According to r2SCAN, SrZnCdF6 (P312) (+2% biaxial strain in the (0001) plane) has a strain-induced change in total energy of 3.043 meV atom⁻¹ and a mean biaxial stress (tension positive) of 1.600 GPa.
At the PBEsol level, ordered Mg₀.₅Zn₀.₅O (P4/nmm) (-1% biaxial strain in the (001) plane) shows a strain-induced change in total energy of 2.067 meV atom⁻¹ and a mean biaxial stress (tension positive) of -2.966 GPa.
At the r2SCAN level, zinc-blende CdTe (F-43m) (+4.5% uniaxial strain along [110], other dimensions held) shows a strain-induced change in total energy of 13.32 meV atom⁻¹ and a uniaxial normal stress (compression negative) of 2.598 GPa.
According to PET-OMAD-S (machine-learned potential), Hg2 Mg2 S1 Se3 (P3m1) (-1% biaxial strain in the (10-10) plane) has a strain-induced change in total energy of 0.971 meV atom⁻¹ and a mean biaxial stress (tension positive) of -0.595 GPa.
According to MACE-MPA-0 (machine-learned potential), Co1 Ir1 Nb1 Ru1 (Pmmm) (+1.6% biaxial strain in the (001) plane, other dimensions held) has a strain-induced change in total energy of 13.72 meV atom⁻¹ and a mean biaxial stress (tension positive) of 9.277 GPa.
According to CHGNet 0.3.0 (machine-learned potential), A15 V₃Sn (+0.5% biaxial strain in the (001) plane) has a strain-induced change in total energy of 0.334 meV atom⁻¹ and a mean biaxial stress (tension positive) of 0.745 GPa.
According to PET-MAD-S 1.6 (machine-learned potential), Ge2 Si1 (I4₁/amd) (+2% biaxial strain in the (110) plane) has a strain-induced change in total energy of 6.468 meV atom⁻¹ and a mean biaxial stress (tension positive) of 2.303 GPa.
At the r2SCAN+D3(BJ) level, ordered Hf₀.₅Zr₀.₅S₂ (P2/m) (-3% uniaxial strain along [010]) shows a strain-induced change in total energy of 9.492 meV atom⁻¹ and a uniaxial normal stress (compression negative) of -4.540 GPa.